Calculated properties

Crystal & Symmetry & System & Method & Remark & Result \\
\hline
Ag$_5$InF$_8$ (silver indium fluoride) & No. 12 & neutral Ag interstitial (Ag$_{\mathrm{i}}$), 28-atom supercell & HSE06 & - & calculated gap between filled and empty levels 0.000 eV \\
Mo$_3$S$_3$Se$_2$Te & No. 156 & neutral Mo vacancy (VMo) (next to 6 S), 36-atom supercell & r²SCAN+D3(BJ) & doubtful: the moment doesn't fit the electron count, so bands are partly filled on this k-mesh & net spin moment of the cell 3.133 μB; largest spin moment on one atom 0.270 μB \\